Calculated properties

Crystal; Symmetry; Case; Theory; Remark; Work function [eV]
BaCuZn2; R-3m; (11-20) surface plane, 4.3 Å thin film; DFT-PBEsol; -; 3.01
SrCa2Zn2; I4/mmm; (100) surface plane, 9.8 Å thin film; DFT (LDA); -; 2.90
Y6PdCu5; Cmmm; (010) surface, 21.8 Å film; DFT-PBEsol; -; 3.24
RuPt2; I4/mmm; (001) surface plane, 17.5 Å thin film; HISS; -; 5.43
Zr5S2; C2/c; (001) surface plane, 15.9 Å thin film; DFT (LDA); -; 3.84
Y4AsTe3; I4/mmm; (100) surface plane, 15.0 Å thin film; DFT-r2SCAN; -; 2.90
SrMgZn2; R-3m; (11-20) surface, 6.9 Å film; DFT-PBEsol; -; 3.53
Mg5Rh6Sn; Cmmm; (010) surface plane, 19.7 Å thin film; DFT-r2SCAN; -; 4.32
Mg2Pt; I4/mcm; (101) surface, 10.5 Å film; DFT-PBEsol; -; 3.87
RuSn; Pm-3m; (110) surface, 9.0 Å film; r2SCAN+SOC; doubtful; 4.62
CaY2As2; P4/mbm; (101) surface plane, 10.5 Å thin film; HLE17; -; 3.48
VRh; Cmmm; (100) surface, 14.4 Å film; BEEF-vdW; -; 4.69
Nb6Mo5Ge; Immm; (001) surface plane, 20.3 Å thin film; DFT-HSE06; -; 4.82
YRhPO; P4/nmm; (100) surface plane, 5.9 Å thin film; MS-B86bl; -; 3.92
NiAl2; Immm; (100) surface plane, 4.7 Å thin film; DFT-HSE06; doubtful: the k-mesh, or the interpolation on it, may be too coarse; 4.49
SrZnSb2; Pnma; (010) surface plane, 10.9 Å thin film; DFT-r2SCAN; -; 3.96